CoSi2 in Fm-3m, Zn on Co's site / PBEsol on r2SCAN geometries (remark: not checked against measurements) / dissolution energy of Zn with elemental bulk Zn and Co as reference states: 2.26 eV
monoclinic hafnia in P21/c, No. 14, nearest-neighbor S_O–H_i pair, O site with Hf coordination number 3 and average bond distance 2.08 Å, supercell moment 1 μB for charge +2, 0 μB for charge +1 / DD-r2SCAN (remark: it has rearranged away from the named sites; one charge is never the lowest (negative U); the host also self-traps holes; such values missed their lab check) / vertical transition energy for radiative hole capture, initial charge state +1: 0.64 eV / vertical excitation energy from the VBM to the defect level, initial charge state +2: 3.29 eV